Calculated properties

Ge2 Nb1 Si2 Ti1 [C2] by optB88-vdW -> volume per atom 15.8 Å³ per atom
Ge1 Si1 [Pmm2], +2.4% biaxial strain in the (001) plane by vdW-DF -> volume per atom 24.1 Å³ per atom
PtSb [P63/mmc], started as wurtzite by LAK -> volume per atom 25.9 Å³ per atom
Hf1 Si4 Ti3 [P2$_{1}$/m] by r²SCAN -> volume per atom 15.3 Å³ per atom